DFT results

formula & space group & system & functional & remark & result \\
\hline
Au$_{3}$Cu$_{3}$Sn$_{2}$ & Pmm2 & - & DFT-PBEsol & - & formation energy from the elements -0.03 eV per atom \\
trilithium bismuthide & P6$_{3}$/mmc & -1.6% uniaxial strain along [0001] & DFT-PBE & - & harmonic mean of the directional hole effective masses 0.242 m₀; elastic strain energy 1.356 meV per atom; uniaxial stress σ (positive in tension) -1.110 GPa \\
ScSnGeSbSe$_{5}$ & P3m1 & +1% biaxial strain in the (0001) plane & DFT (LDA) & doubtful: it includes the strain energy of another functional's geometry & elastic strain energy 11.36 meV per atom \\
Nb$_{3}$WS$_{4}$Se$_{4}$ & - & atomically thin sheet & DFT (LDA) & doubtful & work function 5.79 eV \\